gas-phase ion-pair formation e⁻ + Si2 → Si⁺ + Si⁻ + e⁻, parent molecule: disilicon / PBE0-D3(BJ)//ωB97X-D3(BJ) (remark: not checked against measurements) / thermochemical threshold Eth(0 K) 10.09 eV